Computed values

HISS run on TiGeSi (#12) finished: computed bandgap = 0.00 eV
MACE-MPA-0 (machine-learned potential) run on Fe2CoPd2Ni (#99) finished: mean atomic volume = 13.1 Å³/atom
PBE0 run on In5PAs4 (I-4) finished: computed bandgap = 1.10 eV
AM05 run on Mn3Rh (#221), +2.25% biaxial strain parallel to (001) (remark: doubtful) finished: elastic strain energy = 14.00 meV per atom, mean in-plane normal stress in the tension-positive convention = 8.384 GPa